Benchmark for BaMg2Pb2 (P4/nmm)

Density
- calculated, DFT-PBEsol: 6.699 g/cm³
- calculated, r²SCAN+rVV10: 6.64 g/cm³
- calculated, DFT-PBE: 6.37 g/cm³
- calculated, DFT-r2SCAN: 6.52 g/cm³
- experiment: 6.5 g/cm³ (CaBe2Ge2 type, measured density)